DFT results

With B3LYP-D4/C-PCM with no outer waters, we obtain for the aqueous [Zn(C₅H₅N)(H₂O)₅]²⁺ ion (octahedral, singlet, ligand bound by 1 ring N; ligand, in any protonation state: pyridine) a highest harmonic wavenumber of 3828 cm-1. With B3LYP-D4/C-PCM with no outer waters, we obtain for aqueous [Cu(C6H5O7)(OH)(H2O)]²⁻ (distorted square pyramidal, doublet, ligand bound by 1 alcohol OH and 2 carboxyl O, protonated at coordinated alcohol O; ligand, in any protonation state: citrate) a highest harmonic wavenumber of 3826 cm-1. With B3LYP-D4/C-PCM with no outer waters, we obtain for the aqueous [Zn(C₃H₄N₂)₂(H₂O)₄]²⁺ ion (octahedral, singlet, ligand bound by 2 ring N, protonated at ring N ×2; ligand, in any protonation state: pyrazole) a highest harmonic wavenumber of 3830 cm-1. With B3LYP-D4/C-PCM with no outer waters, we obtain for [Ce(C₂H₃O₂)₂(H₂O)₆]+ in water (capped square antiprismatic, doublet, ligand bound by 3 carboxyl O; ligand, in any protonation state: acetate) a highest harmonic wavenumber of 3838 cm-1. Calculations on aqueous C4H16N3³⁺ (singlet, protonated at amine N ×3; ligand, in any protonation state: diethylenetriamine) with B3LYP-D4/C-PCM with no outer waters yield a highest harmonic wavenumber of 3484 cm-1. With B3LYP-D4/C-PCM with no outer waters, we obtain for aqueous [MnF2(OH)(H2O)]⁻ (distorted tetrahedral, sextet) a highest harmonic wavenumber of 3828 cm-1. With B3LYP-D4/C-PCM with no outer waters, we obtain for [SbOCl(OH)₄]²⁻(aq) (octahedral, singlet) a highest harmonic wavenumber of 3785 cm-1. With B3LYP-D4/C-PCM with no outer waters, we obtain for aqueous [ZnCl2(OH)(H2O)]⁻ (tetrahedral, singlet) a highest harmonic wavenumber of 3818 cm-1.